Computed values

| formula | case | functional | remark | result |
|---|---|---|---|---|
| substitutional defect Cu_In in an unsupported InSe sheet one monolayer thick | - | HSE06 | such sites, shapes and spins missed their lab check | net spin moment (charge 0) 0.0 μB; distance from the Cu atom to its nearest neighbour, Se (charge 0) 2.34 Å; Bader charge of the Cu atom (charge 0) 0.35 e; net spin moment (charge -1) 1 μB; distance from the Cu atom to its nearest neighbour, Se (charge -1) 2.42 Å; Bader charge of the Cu atom (charge -1) 0.28 e |
| an O vacancy with added S near the interface of amorphous SiO2 on amorphous InGaZnO4 | 0.8 Å into the amorphous InGaZnO4 from interface 1 | HSE06 | one site in one model | net spin moment (charge state 0) 0.00 μB; length of the S atom's shortest bond, to Si (charge state 0) 2.13 Å; intrinsic atomic orbital (IAO) charge of the S atom (charge state 0) -0.41 e |
| single boron atom on a perfect, unsupported monolayer of hexagonal BN | at the landing position | HSE06-D3(BJ) on r2SCAN+rVV10 geometries | - | net spin moment 1 μB; calculated gap between the filled and empty levels at Γ (in a periodic sheet of 72 atoms) 2.51 eV |
| O on Se's site beside O on Se's site in the same plane in free-standing monolayer 2H-WSe2 | - | HSE06 | such sites, shapes and spins missed their lab check | net spin moment (charge 0) 0.0 μB |
| interstitial H near the interface of nitrided SiO2 on 4H-SiC(11-20) | 3.8 Å into the 4H-SiC from interface 2, bonded to 1 C + 1 Si at charge +1, bonded to 3 Si at charge -1 | HSE06 | one site in one model | net spin moment (charge state -1) 0.00 μB; length of the H atom's shortest bond, to Si (charge state -1) 1.744 Å; intrinsic atomic orbital (IAO) charge of the H atom (charge state -1) -0.31 e |
| Si DB (SiO2≡Si•) near the SiO2/strained Si0.75Ge0.25(110) interface (Si0.75Ge0.25 lattice-matched to Si) | 1.4 Å into the a-SiO2 from interface 1 | HSE06 | one site in one model | net spin moment (charge state +1) 0.00 μB; length of the Si atom's shortest bond, to O (charge state +1) 1.577 Å; intrinsic atomic orbital (IAO) charge of the Si atom (charge state +1) 1.40 e |
| regular Si-Si bond with added H and OH near the interface of nitrided SiO2 on Si(001) | z = 1.2 Å into Si, with z = 0 at interface 1 | HSE06 | one site in one model | net spin moment (charge state +1) 1 μB; largest Hirshfeld spin of one atom, on Si (charge state +1) 0.10 μB |
| Ag-for-Te substitution in a freestanding 2H-phase MoTe2 monolayer | - | HSE06 | such sites, shapes and spins missed their lab check | net spin moment (charge -1) 2 μB; distance from the Ag atom to its nearest neighbour, Mo (charge -1) 2.83 Å; Bader charge of the Ag atom (charge -1) -0.07 e |
| 2% biaxially compressed free-standing ML 2H-MoS2 containing one Mo_S defect | - | HSE06 | such sites, shapes and spins missed their lab check | net spin moment (charge +1) 1 μB; net spin moment (charge 0) 2 μB; net spin moment (charge -1) 3 μB |
| Ga3≡N• dangling bond near the SiO2/GaN(1-100) interface | 1.0 Å from interface 1 on the GaN side | HSE06 | one site in one model | net spin moment (charge state 0) 1 μB; length of the N atom's shortest bond, to Ga (charge state 0) 1.917 Å; intrinsic atomic orbital (IAO) charge of the N atom (charge state 0) -0.57 e; largest Hirshfeld spin of one atom, on N (charge state 0) 0.78 μB |
| one H2 molecule on free-standing graphene with a single C vacancy | at the equilibrium physisorption geometry | HSE06-D3(BJ) on r2SCAN+rVV10 geometries | the molecule can also react with the sheet | net spin moment 2 μB |
| N on O's site with added H near the interface of amorphous Al2O3 on amorphous InGaZn4O7 | 6.4 Å into the amorphous InGaZn4O7 from interface 1 | HSE06 | one site in one model | net spin moment (charge state 0) 0.00 μB |
| one Re atom on a free-standing pristine SnS2 monolayer with the octahedral 1T structure | relaxed adsorption geometry | r2SCAN+rVV10 | - | net spin moment 1 μB |
| Fe replacing Ga, plus added H, near the interface of an amorphous Al2O3 layer on amorphous InGaZnO4 | 2.3 Å into the a-InGaZnO4 from interface 1 | HSE06 | one site in one model | net spin moment (charge state +1) 5 μB; largest Hirshfeld spin of one atom, on Fe (charge state +1) 4.14 μB |
| individual Ne atom on a suspended single-layer h-BN membrane with an isolated nitrogen monovacancy | the relaxed defect's two sides differ, and one is called the upper, in its physisorption well on the upper side | HSE06-D3(BJ) on r2SCAN+rVV10 geometries | - | net spin moment 1 μB; calculated gap between the filled and empty levels at Γ (in a periodic sheet of 71 atoms) 1.85 eV |
| O vacancy near the interface of HfO2/SiO2 on the (001) surface of Si | in amorphous HfO2, 1.1 Å from the first SiO2/HfO2 interface (interface 2), site coordinated by 3 Hf | HSE06 | one site in one model | net spin moment (charge state +1) 1 μB; shortest distance across the vacancy, Hf-Hf (charge state +1) 3.40 Å; largest Hirshfeld spin of one atom, on Hf (charge state +1) 0.28 μB |
| V_Si near the fully strained Si0.75Ge0.25/Si(001) heterointerface | 0.7 Å deep in Si0.75Ge0.25 from interface 1, site coordinated by 1 Ge and 3 Si | HSE06 | one site in one model | net spin moment (charge state +2) 0.00 μB; shortest distance across the vacancy, Si-Si (charge state +2) 3.72 Å |
| O vacancy near the interface of Hf0.5Zr0.5O2/SiO2 on the (001) surface of Si | 3.7 Å into the amorphous Hf0.5Zr0.5O2 from interface 3, the second interface of SiO2 with Hf0.5Zr0.5O2, at a site bonded to 2 Hf + 1 Zr | HSE06 | one site in one model | net spin moment (charge state +1) 1 μB; shortest distance across the vacancy, Hf-Hf (charge state +1) 3.24 Å; largest Hirshfeld spin of one atom, on Hf (charge state +1) 0.42 μB |
| Ti atom adsorbed on the surface of a freestanding 1T-ZrSe2 monolayer | - | HSE06 | may be a broken-symmetry spin state; such sites, shapes and spins missed their lab check | net spin moment (charge -2) 0.0 μB |
| O vacancy with added H near the amorphous HfO2/amorphous In3GaZn2O8 interface | 5.1 Å into the a-HfO2 from interface 1 | HSE06 | one site in one model | net spin moment (charge state +1) 0.00 μB; length of the H atom's shortest bond, to Hf (charge state +1) 1.957 Å; intrinsic atomic orbital (IAO) charge of the H atom (charge state +1) -0.34 e |
| an N dangling bond (backed by two Si) with added H near the interface of Si2N2O on Si(001) | 4.6 Å into the amorphous Si2N2O from interface 1 | HSE06 | one site in one model | net spin moment (charge state 0) 0.00 μB |
| an extra Ca atom in hydrogenated amorphous silicon carbide (SiC:H) with 42% H | charge +2, mean over cells' lowest sites | r2SCAN | the glass is a bond-switching model | net spin moment 0 μB |
| As dangling bond (backed by two Ga) with added H near the interface of Al2O3 on As-terminated GaAs(001) | 0.7 Å below the upper Al2O3/As-terminated GaAs(001) interface (interface 1), in the GaAs | HSE06 | one site in one model | net spin moment (charge state 0) 0.00 μB |
| V_O–N complex near the a-Al2O3/bixbyite In2O3(001) interface | 5.2 Å into the a-Al2O3 from interface 1 | HSE06 | one site in one model | net spin moment (charge state +1) 0.00 μB; length of the N atom's shortest bond, to O (charge state +1) 1.532 Å; intrinsic atomic orbital (IAO) charge of the N atom (charge state +1) -0.69 e |
| oxygen vacancy near the interface of silicon (001) with Si4O5N2 | distance to interface 1 = 2.8 Å, in a-Si4O5N2, Si coordination number 2 | HSE06 | one site in one model | net spin moment (charge state 0) 0.00 μB; shortest distance across the vacancy, Si-Si (charge state 0) 3.11 Å |
| an O vacancy with added 2 F near the interface of amorphous HfO2 on amorphous In2O3 | 5.4 Å into the amorphous HfO2 from interface 1 | HSE06 | one site in one model | net spin moment (charge state 0) 0.00 μB |
| Si dangling-bond center (•Si≡N3) with its Si replaced by Al near the interface between SiO2 and the underlying Si3N4 | 2.0 Å into the a-Si3N4 from interface 1 | HSE06 | one site in one model | net spin moment (charge state +2) 0.00 μB; length of the Al atom's shortest bond, to N (charge state +2) 1.774 Å; intrinsic atomic orbital (IAO) charge of the Al atom (charge state +2) 1.17 e |
| Si₂Ge-back-bonded Ge dangling bond near the interface of SiO2 with strain-free Si0.25Ge0.75(001) | 0.9 Å from interface 1 on the Si0.25Ge0.75 side | HSE06 | one site in one model | net spin moment (charge state 0) 1 μB; length of the Ge atom's shortest bond, to Si (charge state 0) 2.409 Å; intrinsic atomic orbital (IAO) charge of the Ge atom (charge state 0) -0.12 e; largest Hirshfeld spin of one atom, on Ge (charge state 0) 0.60 μB |
| oxygen vacancy (V_O) close to the interface between amorphous HfO2 and amorphous Al2O3 | distance to interface 2 = 3.0 Å, in a-HfO2, Hf coordination number 2 | HSE06 | one site in one model | net spin moment (charge state 0) 0.00 μB; shortest distance across the vacancy, Hf-Hf (charge state 0) 3.43 Å |
| oxygen vacancy (V_O) close to the interface between amorphous HfO2 and amorphous InGa3Zn2O8 | z = 0.9 Å into a-HfO2 (z = 0 at interface 2), bonding neighbors: 2 Hf, 1 Zn | HSE06 | one site in one model | net spin moment (charge state +2) 0.00 μB; shortest distance across the vacancy, Zn-Hf (charge state +2) 3.43 Å |
| interstitial Ga in a-Si:H with 10 at.% H | q = +1 e, averaged over the simulation cells | r2SCAN | a learned potential made the glass | net spin moment (at the start of migration) 0 μB; distance from Ga to its nearest atom (at the start of migration) 2.44 Å; strain energy of the glass (at the start of migration) 1.09 eV |
| C atom adsorbed on the surface of a freestanding 1T-PtSe2 monolayer | - | HSE06 | the same atoms are lower as another defect; such sites, shapes and spins missed their lab check | net spin moment (charge +2) 0.0 μB; distance from the C atom to its nearest neighbour, Se (charge +2) 1.81 Å; height of the C atom above the sheet's outer atomic plane (charge +2) 0.08 Å; Bader charge of the C atom (charge +2) -0.58 e; net spin moment (charge +1) 1 μB; distance from the C atom to its nearest neighbour, Se (charge +1) 1.85 Å |